Computed values

NaCd7O8 in Fmmm, close dopant pair by SevenNet-0 (machine-learned potential) => energy of the pair relative to the two isolated defects 0.633 eV
Cd7ZnSe5Te3 in Pm, As incorporated on the Se sublattice (site 2 of 5), 1 out of 10 by DFT-r2SCAN => substitution energy E_sub 1.95 eV
Sr2Zn3O5 in Immm, (0 1 0) facet, 6.3 Å thick layer by HSE12s => calculated band gap Eg 2.88 eV
In6Ga6As11P in Amm2 by DFT-HSE06 => arithmetic mean of the Voigt and Reuss shear moduli 28.24 GPa, Hill-averaged Young's modulus 73.15 GPa, InGaP2–InGaAs2 mixing energy (Cmmm endmembers as reference) 1.954 meV/atom, Poisson's ratio νH in the Hill approximation 0.295, calculated Vickers hardness (empirical relation) 4.264 GPa, longitudinal acoustic velocity (polycrystalline average) 4.372 km/s
LaAgCuGe2 in I-4m2 by DFT-r2SCAN => average DOS within approximately ±0.4 eV of the Fermi level 0.262 states/eV per atom
MnAgIn2Se4 in I-42m, neutral Ag-on-In antisite defect, supercell of 32 atoms by r²SCAN+rVV10 => average DOS within approximately ±0.4 eV of the Fermi level 0.194 states/eV per atom, spin polarization around the Fermi energy -25.41 %, total magnetization of the cell 19.3 Bohr magnetons, largest atomic spin magnetic moment 4.378 Bohr magnetons
AuCu2Zn in F222 by DFT-HSE06 => volume 14.0 Å³ per atom
Cr7Fe in R-3m, Cu substituting for Fe, 1 in 4 by DFT-PBEsol (remark: doubtful: the cells may be in different spin or electronic states, so their differences needn't come from the stated change) => average DOS within approximately ±0.4 eV of the Fermi level 0.943 states/eV per atom, spin polarization around the Fermi energy 5.64 %, total magnetization of the cell 3.007 Bohr magnetons, largest atomic spin magnetic moment 1.629 Bohr magnetons